Crystal; Symmetry; Case; Method; Remark; Result
GeSi11; P-4m2; -; PBEsol; -; E_f 0.01 eV atom⁻¹
Co4HfZrSi4; C2/m; (010) surface, 3.7 Å film; PBE; -; "mean nearest-neighbour distance 2.318 Å; film thickness t from the outermost nuclear positions 2.489 Å; minimum interatomic distance 2.221 Å"
Li5Cl3Br2; R-3m; (11-20) surface, 3.6 Å film; LDA; -; electron affinity 2.16 eV
lutetium dihydride (LuH2); -; (111)-oriented film, around 14 angstroms thick, outermost hydrogen swapped out for iodine; r2SCAN+D3(BJ); -; calculated bandgap 0.00 eV
ordered PtPdGe0.5Si1.5; Pm; -; r2SCAN; -; E_f -0.57 eV atom⁻¹
InGa2As3 (indium gallium arsenide); Cmc21; (110) surface plane, 8.0 Å thick; PBE; doubtful: it includes the strain energy of another functional's geometry; surface energy σ 0.42 J/m^2
IGZO (InGaZnO4); R3m; -; LDA; -; "unit-cell edge length a 3.278 Å; length of lattice vector c 25.48 Å"
ZrTi2N3; I4/mmm; (110) surface, 8.7 Å film; r2SCAN; -; electron work function 2.30 eV
ordered Sn0.2Si0.3Ge0.5; Cm; -; PET-OMat-S (machine-learned potential); -; Debye temperature derived from elastic moduli 329.2 K
GaAlN2; P3m1; (11-20) surface, 7.9 Å film; HSE06@PBE; -; calculated bandgap 3.28 eV
Li3PS2Se2; P-421m; (100) surface plane, 15.4 Å thick; r2SCAN; -; ionization potential (IP) 6.20 eV
IrCuAl4 intermetallic; I422; -; PET-MAD-S 1.6 (machine-learned potential); -; mean atomic volume 15.1 Å³ per atom
ordered MoSe0.5Te1.5; Pmn21; two-dimensional structure, 1-layer; rev-vdW-DF2; -; E_f -0.24 eV atom⁻¹
Sc2Ge2Se5; P-3m1; two-dimensional structure, 1-layer; LDA; -; electron affinity 5.21 eV
Al2PAs; P-4m2; Ge substituting for As, 1 in 8; rev-vdW-DF2; -; "calculated maximum gap around the Fermi energy 1.073 eV; calculated HOMO-LUMO gap 0.000 eV"
tetragonal tungsten(VI) oxide; P4/ncc; (100) surface plane, 5.2 Å thick; PBEsol; -; surface energy σ 0.87 J/m^2